Calculated properties

formula  space group  system  functional  result
Li2SrP2O7  R32  -  HSE06  computed energy gap 6.82 eV
MoO3-II  -  -  r2SCAN+rVV10  a-axis hole mass mh,a 0.91 m_0; hole effective mass along b 1.7 m_0
LaRh2GaSb  P4/nmm  -  r2SCAN  Vzz(La) 0.18 ×10²¹ V/m²; asymmetry parameter η of the La EFG tensor 0.00; absolute value of eQV_zz/h at the lanthanum nucleus 0.882 MHz; maximum lanthanum nuclear quadrupole resonance (NQR) frequency 0.189 MHz; Vzz(Ga) 0.61 ×10²¹ V/m²; asymmetry parameter η of the Ga EFG tensor 0.00
CsEuPSe4  P21/m  europium-151 Mössbauer spectra  r2SCAN+rVV10  Eu IS vs. EuF3 -12.3 mm/s; Mössbauer quadrupole coupling of europium -9.83 mm/s; Vzz(Eu) -7.82 ×10²¹ V/m²; asymmetry parameter η of the Eu EFG tensor 0.41